First-principles data

Within HISS, Ru on the Hf site in monoclinic HfO2 (net spin 1 μB at charge -1 and 0 μB at charge -2) (remark: such values missed their lab check) is found to have an emission bandwidth at 0 K for electron capture by a center of charge -1 of 0.54 eV. Pt on the Si site in β-N4Si3 (net spin 0 μB at charge -2 and 1 μB at charge -3) was studied in DD-r²SCAN (remark: the spin is unsure; such values missed their lab check), where its emission bandwidth at 0 K for electron capture by a center of charge -2 equals 0.44 eV and its 0 K emission peak width (FWHM) for capture of a VBM hole by the -3 charge state equals 0.45 eV. Ga on Si's site next to a vacancy of C in 4H-SiC (space group P63mc) (on the hexagonal site of Si and the quasi-cubic site of C, net spin 1 μB at charge 0 and 0 μB at charge -1, in a metastable form at charge 0) was studied in HSE06 (remark: such values missed their lab check), where its 0 K emission peak width (FWHM) for capture of a VBM hole by the -1 charge state equals 0.40 eV. A single vacancy paired with interstitial Cl in Si-I (net spin 1 μB at charge +2 and 0 μB at charge +1) was studied in HSE06 (remark: may be a broken-symmetry spin state; such values missed their lab check), where its emission bandwidth at 0 K for electron capture by a center of charge +2 equals 0.07 eV. Within HISS, interstitial N in α-quartz SiO2 (space group P3221) (net spin 0 μB at charge +1 and 1 μB at charge 0) (remark: such values missed their lab check) is found to have an emission bandwidth at 0 K for electron capture by a center of charge +1 of 0.82 eV and a 0 K emission peak width (FWHM) for capture of a VBM hole by the 0 charge state of 0.81 eV. F on the N site paired with a Ga vacancy in wurtzite GaN (space group #186) (net spin 1 μB at charge +2 and 2 μB at charge +1) was studied in r2SCAN (remark: the spin is unsure; may be a broken-symmetry spin state; one charge would lose its carrier to a band; such values missed their lab check), where its emission bandwidth at 0 K for electron capture by a center of charge +2 equals 0.33 eV. Within DD-r²SCAN, antisite N on the Al sublattice in wurtzite AlN (net spin 1 μB at charge +3 and 0 μB at charge +2, in a metastable form at charge +2) (remark: such values missed their lab check) is found to have an emission bandwidth at 0 K for electron capture by a center of charge +3 of 0.59 eV. Within r2SCAN, Mo on the Zr site in monoclinic O2Zr (space group #14) (net spin 0 μB at charge +2 and 1 μB at charge +1) (remark: such values missed their lab check) is found to have an emission bandwidth at 0 K for electron capture by a center of charge +2 of 0.54 eV. Br on the O site in alpha-Al2O3 (space group #167) (net spin 2 μB at charge +3 and 1 μB at charge +2) was studied in HSE06 (remark: one charge is never the lowest (negative U); the spin is unsure; such values missed their lab check), where its emission bandwidth at 0 K for electron capture by a center of charge +3 equals 0.59 eV.